First-principles data

h-boron nitride (P63/mmc), W_i; DFT-HSE06 (remark: a lower state may be missing; a charge may not be stable; this method missed its lab check); maximum stable charge state: 3 e
wurtzite gallium mononitride (P63mc), Al_Ga, charge 0, atom: N with 1 Al at 1.89 Å and 3 Ga at 1.96 Å, 1.9 Å from the defect; HSE06 ΔSCF on r²SCAN geometries (remark: such values missed their lab check); ΔBE(N 1s) vs. defect-free bulk: -0.08 eV
bare Ru(0001) surface, reaction Hf(NO3)4 → HfN4O12* (with its ring open) at a full inhibitor layer of acetic acid (bound by AcOH → C2H3O2* + ½ H2; 7.6 per nm²), cell footprint 1.57 nm²; rev-vdW-DF2//r²SCAN+rVV10 (remark: not checked against measurements; an inhibitor lifts off the surface, over an unknown barrier; includes a rearrangement of the surface; the adsorbed precursor is ionized, so this holds only at about one per cell; the inhibitors move aside, over an unknown barrier); activation energy from the adsorbed state: 0.65 eV
Rh (fcc) sigma-9 (221)[1-10] symmetric tilt boundary containing Cu, one Rh atom replaced by solute per 0.87 nm² of GB, 3.6 Å from the boundary plane; DFT-r2SCAN (remark: this method missed its lab check); E_seg relative to a substitutional site in bulk Rh (negative if bound): -0.07 eV
benzotriazole adsorbed on bare β-Mo2N(001), coverage 0.69 per nm², intact; r²SCAN+rVV10 (remark: the surface is metastable, as it has a lower form); deformation energy of the substrate: 0.81 eV; deformation energy of the adsorbate: 2.03 eV; E_int between the deformed adsorbate and surface: -6.04 eV; nonlocal correlation contribution to the adsorption energy (dispersion): -0.87 eV
Si(100)-(2×1) with the dangling bond of every dimer atom saturated by one Cl, surface Si atom (bonded to Cl and 3 Si; 3.2 Å below the adsorbate-free surface's top heavy atom) beside intact adsorbed RuO4, adsorbate coverage of 0.85 per nm²; PBEsol ΔSCF on r²SCAN+rVV10 geometries (remark: its lab check passed, but had no case like this; at best metastable, as a reacted form is lower; a bond of the surface opens); Si 2p3/2 XPS peak position on a binding-energy scale zeroed at the adsorbate-free surface's vacuum level and calibrated with one measured line: 105.74 eV; Si 2p3/2 CLS relative to the substrate component: 0.73 eV
Al_5 cluster on hydroxylated α-Al2O3(0001) with 15.3 bridging OH groups per nm², lowest total energy among the structures sampled, no cluster-surface reaction; DFT-PBEsol (remark: the same calculation in r2SCAN+rVV10 missed its lab check; may include a change of the surface itself; rests on an intact structure that is metastable against reacting with the surface); energy required to detach a single atom from the cluster onto the bare surface as an isolated adatom: 2.05 eV
interfacial P at coincident Mo(110)/TiN(001), solute coverage 1 atom per 0.84 nm², 12:10 coincidence cell, 26.2° rotation, TiN strained -1.9% and -4.1%; DFT-r2SCAN (remark: not checked against measurements; an idealized interface, with no sites tried inside the TiN; the fracture surfaces are metastable); ΔE_seg (free surface) for a solute moving from a bulk Mo substitutional site onto the TiN fracture surface, negative if bound: 0.04 eV
alpha-germanium(II) selenide, Co_Ge; r²SCAN+rVV10 (remark: this charge state isn't settled); nearest-neighbour distance dNN of Co (neighbour: Se), charge 0: 2.40 angstrom; Co dopant offset from the lattice site at q = 0: 0.67 angstrom
4H-carborundum, V_Si-mediated Te_Si diffusion, path: the lowest for long-range travel within one plane, charge -2; DFT-HSE06 (remark: not checked against measurements); activation energy for migration: 4.60 eV; activation volume for migration (positive when the barrier increases with pressure): 5.6 Å^3; ∂Em/∂ε_biax in the (001) plane, tensile strain positive: -218 meV/%; lower limit over orientations of the slope of hopping barrier versus tensile strain, uniaxial loading along [100]: -145 meV/%; highest change in migration barrier per unit tensile strain over all orientations, uniaxial stress along [100]: -11 meV/%
3C-gallium monophosphide, V_P, charge -2, spin 1/2, about C2 symmetry, nucleus: P with 4 Ga at 2.35 to 2.56 Å, 2.56 Å from the atom with the most spin, mean of 2 alike; PBEsol on HSE06 geometries (remark: this charge is never the stable one; the isotropic part lacks core polarization; in a test radical the isotropic part was over 25% off the all-electron value); ³¹P isotropic hyperfine interaction a_iso: 229 MHz; ³¹P anisotropic hyperfine coupling constant b (A∥ = a + 2b): 10.3 MHz
(101) surface of α-cristobalite SiO2 with 4.9 Q³ silanols/nm², band of the O-H stretch of OH bonded to Hf and Si (one mode per cell) at the reacting site before the step Hf-O-H* + ZrCl4 → Hf-O-ZrCl3* + HCl (earlier: HfCl4 binds at O-H and loses Cl as HCl, then H2O replaces the grafted group's Cl with OH, releasing HCl (three times)), cell covering 1.6 square nanometres; rev-vdW-DF2 (remark: such values missed their lab check in r2SCAN+rVV10); harm. freq.: 3574 1/cm